delafossite CuAlO2 (space group R-3m), Be substituting for Al, 1 in 7
functional: r²SCAN+D3(BJ)-ATM
calculated widest DOS gap near the Fermi level EF: 2.271 eV
calculated HOMO-LUMO gap: 0.000 eV

Zn3Cd3SSe5 (space group P3m1), Ga on the Cd site (Ga_Cd) (site 3 of 3), 1 out of 9
functional: GGA-PBEsol
calculated widest DOS gap near the Fermi level EF: 0.419 eV
calculated HOMO-LUMO gap: 0.000 eV

Dion–Jacobson phase Nb3Sr2CsO10
functional: HSE06 hybrid DFT
calculated widest DOS gap near the Fermi level EF: 2.889 eV
calculated HOMO-LUMO gap: 2.889 eV

21R-SiC, S on the C site (S_C) (site 6 of 7), 4.76% S-doped
functional: PBE0
remark: doubtful
calculated widest DOS gap near the Fermi level EF: 1.979 eV
measured: undoped SiC (21R, R3m): band gap 2.86 eV (4.2 K, indirect, exciton gap (exciton binding energy not added))

Zn4Cd3S3Te4 (space group R3m), Bi on the S site (Bi_S) (site 2 of 3), 1 out of 9
functional: HSE06 hybrid DFT
remark: doubtful: the run may have ended in a false, metastable or unconverged electronic or spin state
calculated widest DOS gap near the Fermi level EF: 0.801 eV
total magnetization of the cell: 0.000 Bohr magnetons
maximum local spin moment: 0.042 Bohr magnetons

Bi2Sb2S3Te3, neutral Te-site vacancy (V_Te) (6-fold site) in a sheet, cell size N_atoms = 20
functional: HSE12
calculated widest DOS gap near the Fermi level EF: 0.738 eV
calculated HOMO-LUMO gap: 0.308 eV

Rb2PoBr6 (space group I4/m)
functional: HSE06 hybrid DFT
calculated widest DOS gap near the Fermi level EF: 3.425 eV
calculated HOMO-LUMO gap: 3.425 eV

ZrF4, sheet
functional: optB88-vdW
calculated widest DOS gap near the Fermi level EF: 5.614 eV
calculated HOMO-LUMO gap: 5.614 eV

Mg3BN3 (space group P63/mmc)
functional: DD-RSH-CAM
calculated widest DOS gap near the Fermi level EF: 3.529 eV
calculated HOMO-LUMO gap: 3.529 eV

Cd4Al6O12S (space group I-43m), neutral O vacancy, 46-atom cell
functional: HISS
calculated widest DOS gap near the Fermi level EF: 3.548 eV
calculated HOMO-LUMO gap: 3.548 eV

InAl5P4Sb2 (space group P1)
functional: TM
calculated widest DOS gap near the Fermi level EF: 0.659 eV
calculated HOMO-LUMO gap: 0.659 eV

PdTe2O5 (space group C2/c), neutral O self-interstitial (O_i), cell size N_atoms = 32
functional: HSE06 hybrid DFT
calculated widest DOS gap near the Fermi level EF: 1.598 eV
calculated HOMO-LUMO gap: 1.598 eV

ordered Ga0.625Al0.375N (space group R3m), Eu on the Al site (Eu_Al) (site 2 of 3), 11.1% Eu-doped
functional: PBE0
remark: doubtful
calculated widest DOS gap near the Fermi level EF: 3.289 eV
calculated HOMO-LUMO gap: 3.289 eV

MgZrNb2O8 (space group P2)
functional: B3PW91
calculated widest DOS gap near the Fermi level EF: 5.253 eV
calculated HOMO-LUMO gap: 5.253 eV

CuBaN (space group P4_2/mmc)
functional: HSE06 hybrid DFT
calculated widest DOS gap near the Fermi level EF: 0.267 eV
calculated HOMO-LUMO gap: 0.267 eV

LaPO4 (space group P6_222), neutral P self-interstitial (P_i), cell size N_atoms = 36
functional: HSE06 hybrid DFT
calculated widest DOS gap near the Fermi level EF: 2.303 eV
calculated HOMO-LUMO gap: 2.303 eV
total magnetization of the cell: 1 Bohr magnetons
maximum local spin moment: 0.168 Bohr magnetons
measured: undoped LaPO4 (P21/c): band gap 8.7 eV